DFT results

formula & symmetry & case & functional & bulk modulus B_0 [GPa] & measured \\
\hline
Co₅Cu & P3̄m1, #164 & - & MEAM (force field) & 194 & - \\
Nb2CO & P3m1 & - & DFT-PBE & 191 & - \\
B₅AlSb₆ & P3m1, #156 & - & PET-OMAD-S (machine-learned potential) & 87 & - \\
Sc₃TiN₄ & Pm3̄m, #221 & - & DFT-PBE & 217 & - \\
AuLuSSe & R3m, #160 & - & SevenNet-l3i5 (machine-learned potential) & 27 & - \\
ordered Cd₀.₅Zn₀.₅Te & Pmc2₁, #26 & - & Stillinger-Weber (force field) & 47 & - \\
BP & P63/mmc & - & rVV10 & 69 & BP (F-43m): bulk modulus 173 GPa \\
Co4N & Pm-3m & - & DFT-PBEsol & 252 & - \\
ordered GaSe₀.₅S₀.₅ & P6₃mc, #186 & - & PBE+D3(BJ) & 32 & - \\
AgAuSe & Cmcm, #63 & - & DFT-PBEsol & 40 & - \\
SnPbSi₆ & R3m, #160 & fixed SnGeSi₆ cell & DFT-PBE & 84 & - \\
Ga₃AlIn₂N₆ & P31m, #157 & - & DFT-PBEsol & 169 & - \\